We ran PET-OMat-S (machine-learned potential) on MnFe₃Ni (#160) and found that its bulk elastic modulus is 110 GPa.

When Fe₂NiAs (#139) is calculated with PBEsol, the bulk elastic modulus is 152 GPa.

When MgCd₂Cl₆ (#12) is calculated with SevenNet-l3i5+D3(BJ) (machine-learned potential), the bulk elastic modulus is 21 GPa.

When Al₂SnIBr₅ (#1) is calculated with PET-OMAD-S+D3(BJ) (machine-learned potential), the bulk elastic modulus is 13 GPa.